DFT results

Calculations on a neutral tin-site vacancy (site 2 of 2) in trigonal ZrTiSn2Se8 (P3m1, no. 156) (48-atom simulation cell) with SCAN0 (remark: doubtful: the moment doesn't fit the electron count, so bands are partly filled on this k-mesh) yield a theoretical energy gap between occupied and unoccupied states of 0.000 eV, a total magnetic moment per cell of 1.47 μB and a largest atomic spin magnetic moment of 0.299 μB.
With PBEsol, we obtain for the (001) surface of monoclinic RbAgS3 (C2/c, no. 15) (3.5 Å thick film) a theoretical band gap of 2.23 eV.
Calculations on rhombohedral Ta4Nb2VC7 (R3m, no. 160) with PET-MAD-S 1.6 (machine-learned potential) yield a bulk modulus B_0 of 245 GPa.
Calculations on the (101) surface of tetragonal Nb4GaGe (P4/mcc, no. 124) (6.0 Å thick film) with vdW-DF2 (remark: doubtful: it includes the strain energy of another functional's geometry) yield a surface formation energy of 1.64 J/m^2.
With PBEsol, we obtain for a neutral gold-site vacancy (next to 1 Au and 7 In) in monoclinic Au3In4 (C2/m, no. 12) (28-atom simulation cell) a density of states N(E) averaged over approximately E_F ± 0.4 eV of 0.397 states/eV per atom.
Calculations on Pb2CdHgSn4Se8 (P2/m) with PBEsol yield a ΔE_f of -0.41 eV/atom.
With GAM, we obtain for orthorhombic Cu2CdSiTe4 (Fmm2, no. 42) a hole effective mass (harmonic mean over directions) of 0.209 m₀.
With PBEsol, we obtain for monoclinic Li3PSSe3 (Cm, no. 8) a hole effective mass (harmonic mean over directions) of 0.967 m₀.
Calculations on hexagonal Ba4Rh2AuZn (P-6m2, no. 187) with HSE06 yield a density of states N(E) averaged over approximately E_F ± 0.2 eV of 0.628 states/eV per atom.
With LDA, we obtain for La2PdO2 (I4/mmm) a CBM effective mass of 0.58 m₀.
Calculations on neutral antisite cobalt on the silver sublattice (site 2 of 2) in monoclinic Co3Ag2Cu3 (Cm, no. 8) (24-atom simulation cell, with respect to the elemental phases) with PET-OMat-S (machine-learned potential) yield an energy of formation of -0.30 eV.
Calculations on a neutral F vacancy in CaMnF6 (P312) (24-atom cell) with PBE0-1/3 yield a theoretical max. energy gap near E_F of 5.703 eV, a theoretical energy gap between occupied and unoccupied states of 5.703 eV, a total magnetic moment per cell of 10 μB and a largest atomic spin magnetic moment of 3.421 μB.
Calculations on a neutral germanium-site vacancy in monoclinic GeSiO4 (P21/c, no. 14) (36-atom simulation cell) with r2SCAN yield a total magnetic moment per cell of 3.999 μB and a largest atomic spin magnetic moment of 0.603 μB.
With HSE06, we obtain for the (010) surface of Ca2PbSnO6 (P21/c) (8.7 Å film) a surface formation energy of 1.18 J/m^2.
With PBEsol, we obtain for neutral argon in an interstitial position in trigonal NaSrCuF6 (P312, no. 149) (27-atom simulation cell, with respect to the elemental phases) an energy of formation of 1.24 eV.
Calculations on a chromium substitutional on vanadium in tetragonal TaVSi2As2 (P4mm, no. 99) (1 of 4 replaced) with r2SCAN yield a density of states N(E) averaged over approximately E_F ± 0.4 eV of 0.273 states/eV per atom, a spin polarization around the Fermi energy of 10.83 %, a total magnetic moment per cell of 1.375 μB and a largest atomic spin magnetic moment of 1.672 μB.
Calculations on orthorhombic HfNiRu5Zn (Amm2, no. 38) with r2SCAN yield a bulk modulus B_0 of 234 GPa.
Calculations on an arsenic substitutional on silicon (next to 8 Mo and 2 P) in tetragonal Mo10Si5P (I422, no. 97) (1 of 15 replaced) with HSE06 yield a ΔE_sub of 1.58 eV.
Calculations on the (010) surface of ScRh6Ga5 (Cmmm) (6.4 Å film) with r2SCAN yield a work function φ of 4.81 eV.
Calculations on a neutral Si-on-Co antisite in Co2AlSi (Fm-3m) (32-atom cell) with PBEsol+DMFT yield a largest screened d-shell local moment in the paramagnetic phase of 0.285 μB and a max. instantaneous d moment of 1.321 μB.
With r²SCAN+rVV10, we obtain for a phosphorus substitutional on sulfur (site 3 of 3) in rhombohedral In2Sb2S3Te3 (R3m, no. 160) (1 of 12 replaced) a ΔE_sub of 1.88 eV.
Calculations on rhombohedral Ba6Ga5N (R-3c, no. 167) with r²SCAN-L yield a density of states N(E) averaged over approximately E_F ± 0.4 eV of 0.474 states/eV per atom.
Calculations on monoclinic SnSi7C2 (Cm, no. 8) with r2SCAN yield a lattice parameter a of 6.313 Å, a b-axis lattice constant of 3.645 Å, a lattice constant c of 15.18 Å, a ρ of 3.258 g/cm³, an average nearest-neighbour interatomic distance of 2.175 Å and an avg. distance from Sn to its 4 NNs of 2.221 Å.
Calculations on a titanium substitutional on molybdenum in Chevrel-phase Mo3Se4 (1 of 12 replaced) with HSE06 yield a ΔE_sub of -1.94 eV.
Calculations on PdAu4Ag3 (I4/mmm) with r2SCAN yield a volume of 17.0 Å^3/atom.
With TM, we obtain for neutral antisite scandium on the zirconium sublattice in tetragonal Sc2ZrZn (P4/mmm, no. 123) (32-atom simulation cell, with respect to the elemental phases) (remark: doubtful: it includes the strain energy of another functional's geometry) an energy of formation of 0.09 eV.
With mBEEF, we obtain for PbSnSe2 (R-3m) a theoretical band gap of 0.16 eV.
Calculations on a neutral Al-on-As antisite (site 1 of 3) in In6AlP4As3 (Cm) (42-atom cell) with PBEsol (remark: doubtful) yield a total magnetic moment per cell of 0.222 μB and a largest atomic spin magnetic moment of 0.027 μB.
With GAM, we obtain for W4Ni9 (R-3m) a theoretical band gap of 0.00 eV.
Calculations on the (11-20) surface of hexagonal V4AuAsN2 (P-6m2, no. 187) (6.0 Å thick film) with r²SCAN+SOC (remark: doubtful: it includes the strain energy of another functional's geometry) yield a surface formation energy of 1.82 J/m^2.
Calculations on monoclinic Nb4Au (C2/m, no. 12) with PET-MAD-S 1.6 (machine-learned potential) yield a lowest ω_opt(Γ) (< 0 if imaginary) of 61.04 cm-1.
With PBEsol, we obtain for monoclinic La3Ga2Ge4 (C2/m, no. 12) a volume of 22.9 Å^3/atom.